Simulation summary

compound, symmetry, case, functional, remark, result
gallium monosulfide (GaS), -, "two-dimensional (2D) nanosheet, biaxially strained in plane by +3%", GGA-PBEsol, -, CBM depth below vacuum 4.29 eV
Tl4HgVO5, Cmcm, -, r2SCAN meta-GGA, -, "calculated gap between occupied and unoccupied bands at the sampled k-points (may overestimate the band gap, reported as 0 below 0.1 eV) 0.47 eV"
α-B2O3, P3121, -, PW91, doubtful, orientationally averaged effective hole mass (harmonic average) 3.408 m₀
tetragonal TaAlMg2O6, #123, -, MACE-MPA-0+D3(BJ) (machine-learned potential), -, mean atomic volume 11.3 A^3/atom
MnCoNi6, P4/mmm, -1.6% biaxial strain in the (001) plane, AM05, doubtful: it includes the strain energy of another functional's geometry, strain-induced change in total energy 3.290 meV atom⁻¹
layered perovskite Ti3La2Na2O10, -, biaxially strained by +1.5% in the (001) plane, GGA-PBEsol, -, strain-induced change in total energy 4.216 meV atom⁻¹; avg. in-plane stress (+ = tension) 3.815 GPa
trigonal GeSi2C2Sn, #156, biaxially strained by +0.75% in the (0001) plane, PET-OMat-S (machine-learned potential), -, strain-induced change in total energy 1.195 meV atom⁻¹; avg. in-plane stress (+ = tension) 1.607 GPa
trigonal CuP2SbSe6, #163, biaxially strained by -0.8% in the (11-20) plane, PBE+D3(BJ), -, strain-induced change in total energy 0.498 meV atom⁻¹; avg. in-plane stress (+ = tension) -0.420 GPa